AlAs3Ga3P in Pmm2, orthorhombic, uniaxial [010] strain of +1.5%, laterally clamped
functional: r2SCAN
remark: doubtful
relative permittivity εr (electronic contribution, averaged over directions): 10.28
isotropically averaged refractive index n(λ → ∞): 3.206